Simulation summary

With B3LYP-D4/C-PCM, we obtain for the fifth intermediate in the aqueous cleavage of the Si-O bond of SiF3-OAs(OH)2 (a cluster model of arsenic-doped oxide) by HF2⁻ (3 further explicit waters, etchant at 1 mol/L, associative path; at this point: adduct) a Si-O distance (bond to the leaving group) of 1.891 Å.
Calculations on iodine loss from adsorbed MoOI (MoOI* → MoO* + I*) on the Mo/Si-terminated (110) slab of tetragonal MoSi2 with RPBE//rev-vdW-DF2 (remark: this method puts whole depositions too far uphill) yield a reaction energy (each species adsorbed separately) of 1.14 eV.